Simulation summary

4H-SiC (space group P6₃mc) with 1.56% of the Si atoms replaced by Zn (7.6×10²⁰ cm⁻³), dopants: neutral and periodic, site: hexagonal, neighbors: 4 C, lattice: undoped r2SCAN, site symmetry: 3m, SOC: off | r²SCAN (remark: not checked against measurements; another form is close in energy, and other methods may prefer it; the valence band edge is ill-defined) | computed average minority-spin in-gap impurity band energy relative to the VBM: 0.28 eV | computed lower edge of the minority-spin impurity band in the gap relative to the VBM: 0.03 eV | computed minority-spin in-gap impurity band maximum above the valence band edge: 0.54 eV | occupancy of the minority-spin in-gap impurity band: 34 % | projection of the spin-down (minority) in-gap impurity band onto the Zn atom: 16 % | fraction of the minority-spin in-gap impurity band localized on the nearest neighbors of Zn: 37 %
C-doped AlP (F-43m, 6.25% of Al sites substituted, 1.5×10²¹ cm⁻³), periodically repeated neutral dopants, lattice constants fixed at the undoped r2SCAN values, no SOC | LAK on r2SCAN geometries (remark: not checked against measurements) | computed average minority-spin in-gap impurity band energy relative to the VBM: 2.17 eV | computed lower edge of the minority-spin impurity band in the gap relative to the VBM: 1.93 eV | computed minority-spin in-gap impurity band maximum above the valence band edge: 2.26 eV | occupancy of the minority-spin in-gap impurity band: 3 % | projection of the spin-down (minority) in-gap impurity band onto the C atom: 22 % | fraction of the minority-spin in-gap impurity band localized on the nearest neighbors of C: 40 %